Computed values

PBEsol+SOC predicts that the (001) NaNdO2 surface (I41/amd) (5.3-Å-thick slab) has a magnetic moment of 0.74 μB per atom.